DFT results

## AuCu5Sn4 [P1], neutral H interstitial, 30-atom cell
HSEsol results
DOS within ~0.4 eV of E_F: 0.251 states/eV per atom